Crystal & System & Method & Remark & Result \\
\hline
SiH$_{2}$I$_{2}$(ads) on (Ni,Si)-terminated NiSi(111) with Cl preadsorbed at 6.9 nm⁻² & periodic surface cell of 1.16 square nanometres & r2SCAN+rVV10//rev-vdW-DF2 & the same calculation in rev-vdW-DF2 missed its lab check on clean surfaces; it may split as it lands & adsorption energy (negative if bound) -0.49 eV \\
Rh(C$_{2}$H$_{4}$)$_{2}$(acac) adsorbed on Rh(211) precovered with 7.9 NH per nm² & 1.78 nm² cell, acac: acetylacetonate & r2SCAN+rVV10//rev-vdW-DF2 & the same calculation in rev-vdW-DF2 missed its lab check on clean surfaces; the slab's lower magnetic state isn't used & adsorption energy (negative if bound) -1.56 eV \\
atomic I adsorbed on Si-terminated CoSi2(111) precovered with 6.3 CH2CHCH2 per nm² & 1.12 nm² cell & RPBE//rev-vdW-DF2 & the same calculation in rev-vdW-DF2 missed its lab check on clean surfaces; the surface itself rearranges; the layer rearranges into a higher form than its reference, and a lower one may exist; the search may have missed a lower arrangement of the layer & adsorption energy (negative if bound) -1.06 eV; change in adsorption energy from the clean surface (positive if weaker) 0.91 eV \\
SiMe3(NMe2) adsorbed on fluorinated bixbyite In2O3(111), with 10.1 F per nm² & associative (non-dissociative) adsorption at 0.56 nm⁻² & ωB97M-V//r2SCAN+rVV10 & not checked against measurements; one of several forms of this termination & adsorption energy (negative if bound) -1.42 eV \\
EtSH adsorbed on a free monolayer of MoSe2 & associative (non-dissociative) adsorption at 0.66 nm⁻² & ωB97M-V//r2SCAN+rVV10 & not checked against measurements & adsorption energy (negative if bound) -0.39 eV \\
NbCl5 adsorbed on TiN(111), with a full layer of NH in the places of the next N & coverage 1.08 per nm², intact & rev-vdW-DF2 & not checked against measurements; an idealized termination & adsorption energy (negative if bound) -1.34 eV \\
SiHCl$_{3}$ adsorption complex on clean Cu(100) & associative (non-dissociative) adsorption at 0.99 nm⁻² & rev-vdW-DF2 & the same calculation in r2SCAN+rVV10 missed its lab check; at best metastable, as a reacted form is lower in r2SCAN+rVV10 & adsorption energy (negative if bound) -0.43 eV \\
HBr on the Sc/Si-terminated ScSi(010) surface (c < a < b setting) & - & r2SCAN+rVV10//rev-vdW-DF2 & the same calculation in rev-vdW-DF2 missed its lab check; some starts fell apart, so it may be short-lived & adsorption energy (negative if bound) -0.46 eV \\
EtOH adsorbed on bare Si(111), with adatoms and rest atoms (2×2) & associative (non-dissociative) adsorption at 0.65 nm⁻² & r2SCAN+rVV10 & this method missed its lab check & adsorption energy (negative if bound) -0.67 eV \\
Ta(NMe2)5 adsorbed on fluorinated rutile TiO2(110), with 5.2 terminal F and 5.2 bridging F per nm² & associative (non-dissociative) adsorption at 0.87 nm⁻² & RPBE-D3//r2SCAN+rVV10 & not checked against measurements; the gap nearly closes, so it's sensitive to the cell and method; depends on the slab's thickness; the surface is metastable, as it has a lower form; at best metastable, as a reacted form is lower in r2SCAN+rVV10 & adsorption energy (negative if bound) -1.62 eV \\
Zr(NEtMe)4 adsorbed on Ge(100)-(2×1), with one H on each dimer atom & associative (non-dissociative) adsorption at 0.39 nm⁻² & r2SCAN+rVV10 & not checked against measurements & adsorption energy (negative if bound) -0.74 eV \\
InMe3 adsorbed on fluorinated hexagonal La2O3(0001), with 15.0 F per nm² & associative (non-dissociative) adsorption at 0.83 nm⁻² & r2SCAN+rVV10 & not checked against measurements; one of several forms of this termination; the surface is metastable, as it has a lower form & adsorption energy (negative if bound) -1.10 eV \\
SiH3(NMe2) adsorbed on AlN(0001), with three F for every four top Al atoms & associative (non-dissociative) adsorption at 1.00 nm⁻² & rev-vdW-DF2//r2SCAN+rVV10 & not checked against measurements; the slab has an unscreened polarization field; a bond of the surface opens & adsorption energy (negative if bound) -1.80 eV \\
HF adsorbed on Ru/Si-terminated CsCl-type RuSi(110) precovered with 12.3 F per nm² & 0.97 nm² cell & rev-vdW-DF2 & this method missed its lab check on clean surfaces; the surface itself rearranges; the layer rearranges into a lower form than its reference; the layer has a lower arrangement that the search missed; may include a further rebuilding of the surface & adsorption energy (negative if bound) -0.24 eV; change in adsorption energy from the clean surface (positive if weaker) -0.06 eV \\
NHNH adsorbed on Ir(100) & - & RPBE//rev-vdW-DF2 & the same calculation in rev-vdW-DF2 missed its lab check & adsorption energy (negative if bound) -2.25 eV; formation energy (against NH3(g) and H2(g)) 1.00 eV \\
SiH2(NEt2)2 adsorbed on a free monolayer of WSe2 & coverage 0.66 per nm², intact & rev-vdW-DF2//r2SCAN+rVV10 & not checked against measurements & adsorption energy (negative if bound) -0.61 eV \\